Simulation summary

1. Pd2PtGe2 (Cmc21), (100) surface, 7.6 Å film: hybrid DFT (HSE06) calculated band gap Eg 0.00 eV
2. NiAgCu5(100) slab (I4mm, No. 107), 3.9 Å thin film: DFT (r2SCAN) calculated band gap Eg 0.00 eV
3. Ag2SiTe3 (Cmc2_1, No. 36): DFT-PBEsol calculated band gap Eg 0.45 eV
4. KCNS, (010) film, about 13 Å thick, with Te for the outermost S: rVV10 calculated band gap Eg 3.48 eV
5. MgPt2Si2 (C2/m), (010) surface, 13.7 Å film: DFT (r2SCAN) calculated band gap Eg 0.00 eV
6. Pt, (111) film, about 9 Å thick, with Co for the outermost Pt: hybrid DFT (HSE06) calculated band gap Eg 0.00 eV
7. YbAl2Ge2, (0001) film, about 14 Å thick, with In for the outermost Al: rMS-RPBEl (remark: 4f levels left out) calculated band gap Eg 0.00 eV
8. LiCl, thin film exposing the (110) face, thickness: approx. 12 Å: N12-SX calculated band gap Eg 5.04 eV